- m-ZrO2 (110) slab in vacuum (P21/c, 8 cation layers), NH-for-O exchange at a coverage of 1 per 39 Å² on each surface: LDA on r2SCAN+rVV10 geometries (remark: not checked against measurements) surface energy (mean of both faces, relative to the crystal and free NH3 and H2O at 0 K) 2.02 J/m2, energy relative to the bulk monoclinic (P21/c) phase and free NH3 and H2O at 0 K 607.2 meV per cation, energy change from the bare film (per O replaced by NH, taking up NH3 and giving off H2O, negative if favorable) 1.097 eV
- m-Hf0.5Zr0.5O2 (011) slab in vacuum (P21/c, 8 cation layers), Hf/Zr alternating plane by plane, after adsorption of 4 H2O per side per 38 Å² cell: LDA on r2SCAN+rVV10 geometries (remark: the same calculation in r2SCAN+rVV10 missed its lab check) surface energy (mean of both faces, relative to the crystal and free H2O at 0 K) -1.01 J/m2, energy change from the bare film (per H2O taken up, negative if favorable) -1.621 eV
- free-standing (100) slab of tetragonal (P42/nmc) HfO2 with 8 cation layers, hkl in the 3.6 × 3.6 × 5.2 Å cell setting, 1×2 surface supercell, pristine surfaces: LDA on r2SCAN+rVV10 geometries (remark: not checked against measurements; it may have no barrier to the lower form; only metastable) surface energy (mean of both faces) 1.81 J/m2, energy relative to the bulk monoclinic (P21/c) phase 634.7 meV per cation, magnitude of the difference between its faces' vacuum levels 0.44 eV